First-principles data

a-AlF3, reaction Al(NMe2)2* + F* + HNMe2(g) → Al(NMe2)3* + HF(g) at a top Al atom (originally bonded to 5 F), 1.39 nm² slab cell / RPBE//r2SCAN+rVV10 (remark: not checked against measurements; one site of one small amorphous model) / ΔE_uptake of the ligand: 1.38 eV
the aqueous cleavage of the Zr-O bond of Zr(OH)2F-OZr(OH)3 (a cluster model of ZrO2) by OH⁻, 3 further explicit waters, etchant at 1 mol/L, hydrolysis / ωB97M-V/SMD//B3LYP-D4 (remark: this method missed its lab check; the metal has fewer neighbors than in many solids, so may react far more easily than its film; the metal may hold too few waters; ωB97M-V's barriers on metals are below measured ones; forms with a further bridge, which can be much lower, were left out) / gas-phase electronic contribution to the activation free energy at 25 °C: 42.4 kJ/mol / implicit solvation contribution to the free energy barrier at 25 °C: 4.8 kJ/mol / ZPE contribution to ΔG‡ at 25 °C: 2.9 kJ/mol / thermal enthalpy contribution to the Gibbs free energy of activation at 25 °C: -5.8 kJ/mol / entropic contribution (−TΔS‡) to the Gibbs free energy of activation at 25 °C: 11.3 kJ/mol
gaseous diethoxy(methyl)silane (SiHMe(OEt)2), C atom (bonded to 3 H and Si), isolated molecule / RPBE ΔSCF on r2SCAN+rVV10 geometries / C 1s binding energy (referenced to the vacuum level, calibrated to one measured line): 289.99 eV / C 1s CLS relative to C coordinated to 4 H in an isolated CH4 molecule: -0.85 eV
bare TiN(100) against amorphous SiO2 terminated by 4.1 OH per nm², initial uptake of (1-ethyl-1,4-cyclohexadiene)(ethylbenzene)ruthenium after the inhibitor ethanol (100 Pa; a layer with a one-molecule gap in each cell wherever it stays), P_prec = 10 Pa / transition-state theory on optB88-vdW//r2SCAN+rVV10 (no better than guessing on published processes) (remark: r2SCAN+rVV10 missed its lab check on sticking probabilities; first steps on ideal surfaces, not a film's selectivity; one patch of a glass that a learned potential made; the limits are for a further step that takes 1 s or no time; the reference surface relaxed to a lower form; the slab has a lower form; this approach missed its lab check on selectivity; uptake on SiO2 is rough; uptake on TiN(100) may be too low) / lower bound on log₁₀(r_TiN(100)/r_SiO2) at 250 °C: -36.1 / lower bound on log₁₀(r_TiN(100)/r_SiO2) at 350 °C: -31.1 / upper limit of log10 of the uptake rate on TiN(100) over that on SiO2 at 250 °C: -31.6 / upper limit of log10 of the uptake rate on TiN(100) over that on SiO2 at 350 °C: -25.3
Langmuir–Hinshelwood step HI* + O* → OH* + I* on Al-terminated Al3Ta(110) / harmonic transition-state theory on r2SCAN+rVV10//rev-vdW-DF2 (remark: the same calculation in rev-vdW-DF2 missed its lab check on barriers; the path may rise further; only an estimate, as no saddle converged) / 200 °C forward rate constant per site at unit coverages, log10(k/s⁻¹): 13.0 / 300 °C forward rate constant per site at unit coverages, log10(k/s⁻¹): 13.1 / 400 °C forward rate constant per site at unit coverages, log10(k/s⁻¹): 13.1 / log₁₀(k_−1/s⁻¹), reverse step, per site with θ = 1 for each reacting adsorbate, T = 300 °C: 1.8
clean silicon (001) surface with a 2×1 reconstruction, reaction PH3(g) → PH2* + H* (dissociative adsorption; PH2 goes to the Si atom and H to the Ge atom) at neighbouring atoms of two dimers in one row (bare Si and bare Ge), in-plane supercell area 2.36 nm² / transition-state theory on r2SCAN+rVV10 (remark: this method missed its lab check on barriers; a state with two lone dangling bonds may have a lower, spin-polarized form) / log10[k(400 °C)/s⁻¹], starting from the adsorbed state: 8.8 / log10[k(600 °C)/s⁻¹], starting from the adsorbed state: 9.7 / log10[k(800 °C)/s⁻¹], starting from the adsorbed state: 10.2 / log10[k(1000 °C)/s⁻¹], starting from the adsorbed state: 10.6
bare (100)-oriented TiN surface, ordered monolayer of the thiol C18H38S (R-SH → RS* + ½ H2, R = octadecyl), 2-molecule cell, 4.48 molecules/nm² / BEEF-vdW on rev-vdW-DF2 geometries (remark: this kind of calculation missed its lab check; such changes were mostly too negative) / work function shift ΔΦ on coating: 1.02 eV
one N atom replacing one O atom in amorphous Ga-Zn oxide (Ga:Zn atomic ratio 5:1), in the 0 charge state, N bonding to Ga, Ga and Zn at 1.87, 1.89 and 2.01 Å, respectively / r2SCAN meta-GGA (remark: a learned potential made the glass) / net charge on that N (Bader partitioning): -1.16 e
a-InGaZnO4, Ga atom (bonded to 4 O; to 5 O without the defect; 2.30 Å from the defect) at an O vacancy (charge +2; the missing O was bonded to 1 In, 1 Ga and 1 Zn; nearest metals Ga at 2.3 Å, In at 2.5 Å, Zn at 2.7 Å, Ga at 2.7 Å and Ga at 3.2 Å) / r2SCAN meta-GGA (remark: not checked against measurements; a learned potential made the glass; without the cell's charged background, about 0.2 eV higher per unit of positive charge; with the core hole its sign may differ) / Ga 1s BE shift (initial state only) vs. mean Ga BE of the defect-free film: 0.94 eV / initial-state contribution to the Ga 1s binding energy shift, referenced to the same atom with no defect present: 0.51 eV
anatase TiO2, substitutional copper on the titanium site (CuTi), charge -2, spin 1/2, about C2v symmetry, nucleus: Ti with 6 O at 1.83 to 2.02 Å, 2.99 Å from the atom with the most spin, mean of 4 alike / HSE06 hybrid DFT (remark: hardly checked against measurements for such a metal) / ⁴⁷Ti isotropic hyperfine coupling constant: 0.36 MHz / titanium-47 axial hyperfine parameter b, defined by A∥ = a + 2b: -0.14 MHz
clean (110) surface of tungsten, reaction SiH2(NEt2)2 → SiH(NEt2)2* + H* (SiH2(NEt2)2 = bis(diethylamino)silane) at a full inhibitor layer of (dimethylamino)trimethylsilane (bound by SiMe3(NMe2) → SiC5H14N* + ½ H2; 2.0 per nm²), less one molecule per cell,, 1.48 nm² slab cell, gas phase at 10 Pa / transition-state theory on r2SCAN+rVV10 (remark: not checked against measurements; assumes that the H is carried off; with estimated vibrations) / log10(net TOF / s⁻¹) at 150 °C, without competing reactions: 4.3 / log10(net TOF / s⁻¹) at 250 °C, without competing reactions: 4.2 / log10(net TOF / s⁻¹) at 350 °C, without competing reactions: 4.2
B1 MgO, substitutional indium on the magnesium site (InMg) / HSE06 hybrid DFT (remark: a lower state may be missing; a further charge may be stable; this method missed its lab check) / highest stable charge q: 1 e / lowest stable net charge: -1 e